r2SCAN+rVV10 run on layered antiperovskite Na₄OI₂ finished: G = 15 GPa, Young's modulus (Y) = 39 GPa
r2SCAN+rVV10 run on AsTe2 (C2) finished: G = 20 GPa, Young's modulus (Y) = 50 GPa